First-principles data

rutile titania in P4_2/mnm, #136, Rh replacing Ti (Rh_Ti), charge 0, spin 1/2, about C2h symmetry, nucleus: Ti with 6 O at 1.92 to 1.99 Å, 3.58 Å from the atom with the most spin, mean of 4 alike
functional: PBEsol on HSE06 geometries
remark: hardly checked against measurements for such a metal
isotropic part of the ⁴⁷Ti hyperfine tensor: 0.76 MHz
dipolar hyperfine constant T for ⁴⁷Ti (A∥ = a_iso + 2T): -0.09 MHz